Computed values

| formula | case | theory | remark | ionization energy [eV] |
|---|---|---|---|---|
| SnS2 (tin(IV) sulfide) | two-dimensional (2D) nanosheet | r²SCAN | - | 7.13 |
| ZrNBr (zirconium nitride bromide) | two-dimensional (2D) nanosheet, with the lattice vectors of ZrNCl | HSE06@PBE | - | 6.84 |
| SnSb2Te4 | sheet | r²SCAN | - | 4.99 |
| SnPtS2Se2 | sheet, +2% uniaxial strain in its plane, at right angles to a shortest lattice vector, other dimensions held | rev-vdW-DF2 | doubtful | 5.56 |